Computed values

compound; symmetry; system; theory; ab-plane electron-phonon resistivity at 300 K [uOhm cm]; phonon-limited electrical resistivity ρ_c at 300 K [uOhm cm]; e-ph coupling constant; electronic MFP λ_e (T = 300 K) [nm]; measured
Os; P6₃/mmc; under biaxial strain of -0.8% in the (0001) plane; DFT (r2SCAN); 7.817; 5.609; 0.429; 8.706; "unstrained Os (P63/mmc): electron–phonon coupling constant 0.39 (by McMillan's formula, from Tc and Debye temperature, mu* = 0.13); unstrained Os (hexagonal close packed, P63/mmc): resistivity 9.5 μΩ cm (293 K); unstrained Os (hexagonal, P63/mmc): resistivity 9.5 μΩ cm (298 K)"
Pt; -; under biaxial strain of +1.2% in the (001) plane; DFT (r2SCAN); 10.86; 11.23; 0.738; 4.826; unstrained Pt (Fm-3m): resistivity 9.83 μΩ cm (annealed), resistivity 9.81 μΩ cm (bulk), electron–phonon coupling constant 0.6 (empirical, from tunnelling, Tc and specific heat)